Formula & Space group & Case & Functional & Result \\
\hline
AuK$_5$As$_2$ & R$\bar{3}$m, rhombohedral & - & r²SCAN & elastic stiffness coefficient c$_{33}$ 54.16 GPa; elastic stiffness coefficient c$_{44}$ 4.09 GPa; Hill-averaged Poisson ratio 0.323; polycrystalline longitudinal sound velocity 3.032 km/s; shear sound speed (polycrystalline) 1.551 km/s; Debye temperature Θ$_D$ from the average sound velocity 163.4 K \\
SbS2 & C2/m & -3% biaxial strain in the (001) plane & r2SCAN+D3(BJ) & unit-cell parameter a 14.82 Å; lattice parameter b 3.785 Å; length of lattice vector c 11.68 Å; crystal density 4.409 g/cc; ⟨d$_{NN}$⟩ 2.335 Å; minimum first-shell coordination distance d$_{min}$ of S 2.060 Å \\
PtS & P4$_2$/mmc, tetragonal & +1.5% biaxial strain in the (001) plane & LDA & electron band mass 1.04 mₑ \\
Pt$_3$Mo & Pm$\bar{3}$m, cubic & +1.5% biaxial strain in the (001) plane, other dimensions held & MEAM (force field) & strain energy E$_s$ 10.93 meV atom⁻¹; mean biaxial stress (tension positive) 7.488 GPa \\
Ag$_2$Cs$_3$I & P4/mmm, tetragonal & - & r²SCAN & reciprocal of the direction-averaged inverse hole effective mass 0.220 mₑ; VRH shear modulus G 6.33 GPa; isotropic Young's modulus in the Voigt–Reuss–Hill (VRH) scheme 15.60 GPa; elastic stiffness coefficient c$_{11}$ 18.12 GPa; elastic stiffness coefficient c$_{12}$ 5.81 GPa \\
ordered MnSe$_{0.5}$Te$_{0.5}$ & Cm, monoclinic & - & r²SCAN & unit-cell parameter a 7.384 Å; lattice parameter b 4.310 Å; length of lattice vector c 7.040 Å; crystal density 4.691 g/cc; ⟨d$_{NN}$⟩ 2.577 Å; β (conventional cell) 90.62 deg \\
SnMg$_7$ & P$\bar{6}$m2, hexagonal & - & GGA-PBEsol & calculated E$_{gap}$ 0.00 eV \\
AuNa$_2$Rb$_2$Br$_2$Cl & P2/m, monoclinic & - & HSE06 & Na-site bond length averaged over the 6 nearest neighbours 3.274 Å \\